First-principles data

## SiH₂Cl₂* → SiHCl₂* + H* on Cl-precovered, Si-terminated NbSi₂(101̄2) (9.1 Cl/nm²), slab cell with a surface area of 1.53 nm²
harmonic transition-state theory on optB88-vdW//rev-vdW-DF2 results
remark: the same calculation in rev-vdW-DF2 missed its lab check on clean surfaces' barriers; the layer has a lower arrangement that the search missed; the surface itself rearranges; counts from the reactant's rearranged layer; the top may be too high, as its layer is in a higher form than the reactant's; the search may have missed a lower arrangement of the layer; may include a further rebuilding of the surface; the barrier may be far too high, as the top wasn't joined to the reactant; any barrier to entering the layer is left out; no saddle, as the path falls straight to the products
log₁₀ of the reaction probability per gas-surface collision at 300 °C, without blocking by the layer: -14.3

## clean Cu(100), reaction ZnEt2 → ZnEt* + Et* (dissociative adsorption), in-plane supercell area 1.01 nm²
r2SCAN+rVV10 results
remark: this method missed its lab check on barriers; a higher saddle may lie on the way; no saddle was found
E_act, measured from the start of the reaction coordinate: 0.00 eV

## N in place of O with additional F near the interface of amorphous SiO₂ atop amorphous InGaZnO₄ in model 2, z = 3.5 Å into amorphous InGaZnO₄, with z = 0 at interface 1
r2SCAN meta-GGA results
remark: one site in one model; the glass itself may hold the carrier; includes a wider rearrangement of the stack; an unsure charge correction; its depth differs with its charge; the same calculation in HSE06 missed its lab check
E_t − E_v (+4/-2), a-InGaZnO₄: 1.33 eV

## formation of Ir(N(CH₃)₂)Cl₂ and SiH₃Cl from IrCl₃ and SiH₃N(CH₃)₂ by gas-phase ligand exchange
PBE0-D3(BJ)//ωB97X-D3(BJ) results
remark: not checked against measurements; strong spin-orbit coupling is left out
enthalpy of the singlet transition state relative to the separated reactants at 298 K: -53.1 kJ mol⁻¹

## reaction IrCp(CO)2* → IrCp(CO)* + CO* on Ir(111) precovered with 5.0 O per nm², slab cell with a surface area of 1.61 nm²
harmonic transition-state theory on RPBE//rev-vdW-DF2 results
remark: may be too fast, as any rise to the separated fragments isn't counted
log₁₀ of the reaction probability per gas-surface collision at 300 °C, without blocking by the layer: -7.2

## cyclo[CH₂CH₂CHCHCH₂CHCHCH]* → cyclo[CH₂CH₂CHCHCHCHCHCH]* + H* on the Al/Cu-terminated η2-CuAl(001) surface (axes b < c < a)
harmonic transition-state theory on RPBE//rev-vdW-DF2 results
log₁₀ of the forward rate constant k_f (s⁻¹) at 200 °C: 5.3
log₁₀ of the forward rate constant k_f (s⁻¹) at 300 °C: 6.7
log₁₀ of the forward rate constant k_f (s⁻¹) at 400 °C: 7.8
log10 k_b (s⁻¹ per site, unit coverages) at 300 °C: 3.7

## gaseous AlCl(OtBu), name: (tert-butoxo)chloroaluminium
binary-encounter-Bethe (BEB) theory on G0W0 levels//ωB97X-D3(BJ) results
remark: not checked against measurements
10 eV total electron ionisation (EI) cross-section: 0.184 Å²
12 eV total electron ionisation (EI) cross-section: 0.673 Å²
15 eV total electron ionisation (EI) cross-section: 2.77 Å²
20 eV total electron ionisation (EI) cross-section: 7.36 Å²
30 eV total electron ionisation (EI) cross-section: 13.7 Å²
50 eV total electron ionisation (EI) cross-section: 18.7 Å²

## *AlCl₃ + *NiCl₂ → *AlCl₄ + *NiCl on Al-terminated Ni₂Al₃(101̄1)
r2SCAN+rVV10//rev-vdW-DF2 results
remark: this method puts whole depositions too far uphill
reaction energy with each species adsorbed separately: 0.61 eV

## SiH₃CH₃* → SiH₂CH₃* + H* on Mo-precovered, Si-terminated Mo₃Si(110) (17.7 Mo/nm²), slab cell with a surface area of 1.35 nm²
harmonic transition-state theory on optB88-vdW//rev-vdW-DF2 results
remark: the same calculation in rev-vdW-DF2 missed its lab check on clean surfaces' barriers; an adsorbed state may be short-lived; no saddle, as the path falls straight to the products; may be too fast, as any rise to the separated fragments isn't counted; a reactant or product has no intact minimum; further bonds break past the saddle
log10 k_b (s⁻¹ per site, unit coverages) at 300 °C: -2.2

## gas-phase oxidative addition NbHCp2 + HCl → NbH2Cp2Cl
ωB97X-D3(BJ) results
remark: the path may end in a higher isomer of the product
Hirshfeld atomic charge q(Nb) in the product: 0.50 e

## cerium-doped cubic SrTiO₃ (space group Pm-3m), 6.25% Sr-site substitution, 1.0×10²¹ cm⁻³, neutral dopants on a regular lattice, r2SCAN cell of the dopant-free crystal, SOC off
r2SCAN meta-GGA results
remark: not checked against measurements; forms that distort the whole host were lower
VBM shift upon doping, with host-core alignment: -0.062 eV
band-unfolding weight of the VBM state: 99 %
atom-projected weight of Ce at the valence band edge E_V: 0.4 %
VB edge exchange splitting (minority spin minus majority spin): 0.000 eV
CBM energy of the doped crystal relative to the pristine CBM, after alignment at the host cores: 0.059 eV
Bloch spectral weight of the CB edge: 100 %

## amorphous In-Ga-Zn oxide (In:Ga:Zn = 2:1:3), In atom (neighbours O at 2.10, 2.13, 2.15, 2.17 and 2.21 Å; nearest metal In at 3.20 Å; 4.49 Å from the defect) at an O vacancy with one H 2.9 Å away (charge 0; as H on metal; the missing O was bonded to 3 In; the metals nearest to the vacant site are In at 2.1 Å, In at 2.5 Å, In at 2.6 Å, Ga at 2.7 Å and Ga at 3.1 Å)
LAK on r2SCAN geometries results
remark: a learned potential made the glass; the structure isn't a minimum in HSE06; it may ionize in a larger cell; this form is never the stable one in HSE06
integrated s spin density within the atom's PAW sphere: 0.004 electrons
p-electron spin moment of the atom within its PAW sphere: 0.000 electrons
d spin density integrated over the atom's PAW sphere: 0.001 electrons

## amorphous indium zinc oxide with an atomic In:Zn ratio of 1:5, Zn atom (bonded to 4 O; 2.70 Å from the defect) at interstitial H (charge -1; as a hydroxyl; nearest metals Zn at 2.4 Å, Zn at 2.4 Å, Zn at 2.7 Å, Zn at 2.7 Å and Zn at 3.0 Å)
r2SCAN meta-GGA results
remark: such values missed their lab check; a learned potential made the glass; it may ionize in a larger cell; metals trap two of the electrons, and in HSE06 such forms are almost never as stable as charge +1; includes a lasting rearrangement of the glass
⁶⁷Zn quadrupolar coupling constant C_Q: 25.4 MHz
electric field gradient asymmetry parameter: 0.67

## monoclinic (P21/c) Hf0.5Zr0.5O2 with Sr on 3.12% of the cation sites, compensating vacancies on 1.56% of the O sites and uncompensated vacancies on 3.12% of the O sites, stress-free, one quasi-random Zr16Hf15SrO61 cell
DFT-LDA results
remark: not checked against measurements
shortest axis of the pseudocubic unit cell: 5.065 angstrom
pseudocubic lattice parameter b_pc, with a_pc ≤ b_pc ≤ c_pc: 5.172 angstrom
largest pseudocubic lattice parameter: 5.215 angstrom

## amorphous indium zinc oxide with an atomic In:Zn ratio of 1:2, nearest metal to an H on metal at an O vacancy holding one H (charge +1)
r2SCAN ΔSCF results
remark: not checked against measurements; a learned potential made the glass; without the cell's charged background, about 0.2 eV higher per unit of positive charge; some sites include a lasting rearrangement of the glass
mean shift in Zn 2p core-electron binding energy (ΔCEBE) across 18 sites where the atom is zinc, measured from that element's average in the defect-free film: 0.36 eV
minimum Zn 2p core-level binding-energy shift over 18 Zn sites (relative to the Zn mean in the defect-free film): 0.00 eV
highest zinc 2p binding-energy shift among the 18 sites occupied by zinc, with that element's mean in the defect-free film taken as zero: 0.71 eV

## wurtzite GaN (P63mc), Mg on Ga's site next to interstitial Be, charge +1, Cs symmetry, atom: the defect's Be, with 3 N, 4 Ga and 1 Mg as neighbours
r2SCAN meta-GGA results
largest wavenumber from the one-atom partial Hessian (rest of the lattice frozen): 758 cm^-1
single-atom vibrational frequency along the axis of intermediate stiffness with all other atoms frozen: 706 cm^-1
Einstein wavenumber along the softest principal axis (all other atoms fixed): 501 cm^-1

## hafnium zirconate (HfZrO₄) (Pc, monoclinic), Sr(Hf)–N(O) pair, polar orthorhombic phase, Hf and Zr in alternate (001) planes, charge +2, spin 1/2, on the O site with 2 Hf and 1 Zr at a mean 2.11 Å, about C1 symmetry, nucleus: N with 2 O at 1.32 to 1.35 Å, 1 Zr at 2.23 Å, 1 Sr at 2.53 Å and 1 Hf at 2.65 Å, part of the defect and with the most spin
r2SCAN on HSE06 geometries results
remark: in a test radical the isotropic part was over 25% off the all-electron value
isotropic ¹⁴N hfcc: 46.7 MHz
nitrogen-14 anisotropic hyperfine parameter (A∥ − a)/2: 34.7 MHz

## Ru(0001) with 0.25 ML of O in hcp hollows, (2×2), band of the C-C stretch of CH bonded to two C and two Ru (mixed with the bend of CH bonded to two C and two Ru; C-C stretch of CH bonded to two C and Ru; one mode per cell) at the reacting site after the step RuCp2 → C10H9Ru* + H* (RuCp2 dissociates at a C-H bond of a ring), 1.0 nm² per periodic cell
r2SCAN+rVV10 results
remark: not checked against measurements; the product may have lower forms
IR intensity per cell with the field normal to the surface: 2.2 km/mol

## 4H-carborundum, Cᵢ–S(C) pair, quasi-cubic (k) C site, total magnetic moment 1 μB for q = +3 and 0 μB for q = +2, metastable configuration for q = +2
HISS results
remark: the pair isn't bound at some charges; such values missed their lab check
E_em for electron capture at q = +3 (vertical, if radiative): 1.99 eV
vertical optical ionization energy, electron to the conduction band, initial charge state +2: 3.54 eV
vertical emission energy for radiative hole capture at charge state +2: 0.14 eV
vertical absorption energy for exciting a valence band electron to the defect at charge +3: 1.69 eV

## polar o-HfO₂ with 6.25% of the cations replaced by Sr and 3.12% of the O sites left vacant as compensation, (001) film, 0% biaxial strain, Hf₃₀Sr₂O₆₂ SQS cell, homogeneous polarization switching via Pbcm with O crossing the cation planes
HSE06 on r2SCAN+rVV10 geometries results
calculated E_g (at the transition state): 5.00 eV

## zinc-blende ZnSe (F4̄3m, cubic), point defect Mo(Zn), using elemental reference phases for the atomic chemical potentials
HSE06 hybrid DFT results
remark: a hybrid suits this metal reservoir poorly; not checked against measurements
ΔH_f (E_F = E_VBM + E_g/2): 3.01 eV
thermodynamically stable charge state at E_F = E_VBM + E_g/2: 1 e
formation energy (charge +2, Fermi level at VBM): 1.06 eV
formation energy (charge +1, Fermi level at VBM): 1.80 eV

## solution-phase oxidation of the Ge-Ge linkage of GeH(GeH₃)(OH)-GeH₃ (a molecular cluster representing germanium) by CH3C(O)OOH together with HF in water, 3 additional explicit water molecules, 1 M preassociated etchant, stepwise oxidation
ωB97M-V/C-PCM//B3LYP-D4 results
remark: this method missed its lab check
complexation free energy at 25 °C (reactant complex minus separated reactants): 29.7 kJ mol⁻¹
ΔG of the adduct intermediate with respect to the separate reactants at 25 °C: 26.6 kJ mol⁻¹
ΔG_PC relative to isolated reactants (T = 25 °C): -357.8 kJ mol⁻¹

## amorphous indium zinc oxide with an atomic In:Zn ratio of 1:3, random atom, free of defects
HSE06 ΔSCF on r2SCAN geometries results
remark: not checked against measurements; a learned potential made the glass
avg. ΔBE(Zn 2p) (10 sites bonded to 4 O, vs. mean Zn BE of the defect-free film): -0.04 eV
avg. ΔBE(Zn 2p) (4 sites bonded to 5 O, vs. mean Zn BE of the defect-free film): 0.01 eV

## β-Si3N4 (P63/m), interstitial Rh, charge +2, spin 1/2, about Ci symmetry, nucleus: Si with 4 N at 1.72 to 1.76 Å, 3.5 Å from the atom with the most spin, mean of 2 alike
r2SCAN on HSE06 geometries results
Voronoi spin population of the atom: 0.002 electrons

## bixbyite diindium trioxide, point defect Be(In), charge 0, spin 1/2, on the In site with 6 O at a mean 2.19 Å, about C1 symmetry, nucleus: In with 6 O at 2.13 to 2.28 Å, 4.75 Å from the atom with the most spin
HSE06 hybrid DFT results
remark: a lower, rearranged state exists; the isotropic part lacks core polarization
Fermi contact hyperfine parameter a of ¹¹⁵In: -39.3 MHz
axial hyperfine parameter b for indium-115 (with A∥ = a + 2b): 1.72 MHz

## Mg on Ga's site near the interface of SiO2 on the polar faces of GaN, 3.5 Å into the GaN from interface 1, the Ga face, (0001), of GaN against SiO2
TASK results
remark: one site in one model; shallow levels aren't counted
stable charge from the valence band maximum to the conduction band minimum of GaN: -1 e

## amorphous oxide with a metal composition of In:Ga:Zn = 2:3:1, O atom (bonded to 1 In and 2 Ga; 3.68 Å from the defect) at interstitial H (charge +1; as a hydroxyl; nearest metals Ga at 2.4 Å, Ga at 2.5 Å, Ga at 3.2 Å, Ga at 3.2 Å and In at 3.5 Å)
HSE06 on r2SCAN geometries results
remark: such values missed their lab check; a learned potential made the glass; includes a lasting rearrangement of the glass
C_Q(¹⁷O): 4.57 MHz

## amorphous gallium zinc oxide with an atomic Ga:Zn ratio of 1:1, O atom (of a hydroxyl; neighbours Zn at 2.01 Å (which has 3 O), Ga at 2.03 Å (4 O), Zn at 2.07 Å (4 O); H at 1.015 Å; 1.01 Å from the defect) at interstitial H (charge -1; as a hydroxyl; nearest metals Zn at 2.4 Å, Zn at 2.5 Å, Ga at 2.6 Å, Zn at 2.7 Å and Ga at 2.9 Å)
HSE06 ΔSCF on r2SCAN geometries results
remark: a learned potential made the glass; metals trap two of the electrons; without the cell's charged background, about 0.2 eV higher per unit of positive charge
O 1s core-level shift (CLS) from the mean O binding energy in the pristine film: 0.51 eV

## amorphous oxide with a metal composition of In:Ga:Zn = 1:4:1, O atom (bonded to 2 Ga and 1 Zn; 2.98 Å from the defect) (the lower in coupling of 2 such) at an O vacancy holding one H (charge +1; as H on metal; the missing O was bonded to 2 Ga and 1 Zn; nearest metals Ga at 1.9 Å, Ga at 1.9 Å, Zn at 2.3 Å, Zn at 3.6 Å and Zn at 3.7 Å)
LAK on r2SCAN geometries results
remark: such values missed their lab check; a learned potential made the glass
C_Q(¹⁷O): 4.32 MHz

## polar orthorhombic hafnium(IV) oxide (Pca2₁, orthorhombic), point defect W(Hf), charge -1, spin 3/2, about C1 symmetry, nucleus: O with 2 Hf at 2.01 to 2.11 Å and 1 W at 2.07 Å, 2.07 Å from the atom with the most spin
r2SCAN on HSE06 geometries results
remark: the electron may be partly the host's own
Voronoi spin population of the atom: 0.113 electrons

## reaction Ni(EtCp)2* → Ni(EtCp)* + (EtCp)* on Al/Ni-terminated NiAl(110) precovered with 7.3 CH3 per nm², slab cell with a surface area of 1.64 nm²
harmonic transition-state theory on RPBE//rev-vdW-DF2 results
remark: the barrier may be too high, as the path starts above the reactants' lowest state; a lower path, on which other bonds change too, may exist; may be too fast, as any rise to the separated fragments isn't counted
log₁₀ of the reaction probability per gas-surface collision at 300 °C, without blocking by the layer: -43.0

## the first transition state in the aqueous cleavage of the Ge-O bond of Ge(OH)3-OGe(OH)3 (a cluster model of GeO2) by acid hydrolysis with H3O⁺, 2 further explicit waters, etchant at 1 mol/L, associative path; at this point: Ge-O forms
B3LYP-D4/C-PCM results
Ge(central)–O(leaving) bond length: 1.780 angstrom
magnitude of the imaginary frequency ν‡: 77 cm^-1
forming Ge–O bond distance: 2.383 angstrom
attack angle relative to the bond to the leaving group: 86 °